PBEsol gives a film, in (010) orientation, of AcLaS4 (about 8 Å thick (on the ordered crystal's own axes), with Lu for the outermost Ac) an E_vac − E_CBM of 3.57 eV.
PBEsol predicts that an As substitutional on Ge in TiMoSiGe in Pmm2 (1 in 8) has a density of states within about 0.4 eV of the Fermi energy of 0.613 states/eV per atom.
TM predicts that an Au substitutional on Ru in RuFeIrSi in F-43m (25% Au) has a density of states within about 0.4 eV of the Fermi energy of 0.807 states/eV per atom, a near-EF spin polarization of -55.13 %, a net spin magnetic moment per cell of 15.31 Bohr magnetons and a largest single-site spin moment (m_max) of 2.955 Bohr magnetons.
HSE06 gives the (11-20) surface plane of La3Bi2S in P-3m1 (8.9 Å film) a calculated bandgap of 0.00 eV.
HISS+SOC predicts that InGaAlTe4 in I-4 has a density of states within about 0.4 eV of the Fermi energy of 0.240 states/eV per atom.
LDA predicts that a neutral N vacancy defect in InAl2NAs2 in I-4m2 (30-atom cell) (remark: doubtful) has a net spin magnetic moment per cell of 0.000 Bohr magnetons and a largest single-site spin moment (m_max) of 0.000 Bohr magnetons.
r2SCAN predicts that ScZn2 in P-62m has a density of states within about 0.4 eV of the Fermi energy of 0.489 states/eV per atom.
r2SCAN predicts that neutral antisite Mg on the Ag sublattice in Mg2Au2Ag in P4/mbm (30-atom cell, from the pure elements) has a formation energy E_f of -0.68 eV.
r2SCAN gives a neutral Pd vacancy (next to 5 Ge, 3 Ni, 4 Pd and 1 V) in VPd4Ni3Ge4 in Amm2 (36-atom cell) a density of states within about 0.4 eV of the Fermi energy of 0.466 states/eV per atom, a near-EF spin polarization of -4.59 %, a net spin magnetic moment per cell of 8.999 Bohr magnetons and a largest single-site spin moment (m_max) of 1.898 Bohr magnetons.
r²SCAN+D3(BJ) predicts that a neutral Se vacancy defect (site 1 of 3) in ordered GaTe0.125Se0.375S0.5 in Pm (32-atom cell) has a mean outward displacement of first-shell atoms from the defect site of -0.106 angstrom and a maximum host-atom displacement Δr_max of 0.391 angstrom.
PBEsol predicts that the (110) surface plane of PtPdTe4 in C2/m (11.9 Å film) has an E_vac − EF of 4.78 eV.
HSE06 predicts that an Os substitutional on Fe in FePS in P21/c (1 in 12) (remark: doubtful: the cell isn't fully relaxed) has a calculated largest Eg near the Fermi energy of 1.423 eV and a calculated energy gap between occupied and unoccupied states of 1.423 eV. Experiment gives undoped FePS (arsenopyrite type, P21/c) a band gap of 0.25 eV (ceramic, thermal gap, from resistivity above 500 K, resistivity vs temperature).
r2SCAN predicts that ordered CdS0.2Se0.8 in I-4m2 has an average volume per atom of 28.1 Å³ per atom.
PBEsol+DMFT gives a neutral O vacancy defect (site 1 of 2) in LiRuO3 in C2/m (30-atom cell) a largest local d moment surviving at long times in the paramagnet of 0.658 Bohr magnetons and a maximum short-time (τ = 0) d-shell moment of 1.812 Bohr magnetons.
sX-LDA predicts that the (010) surface of Sr3As2 in Immm (11.9 Å film) has a calculated bandgap of 0.48 eV.
PBEsol gives a Na substitutional on Ru in RuAl2 in I4/mmm (1 in 9) a substitutional energy of 4.14 eV.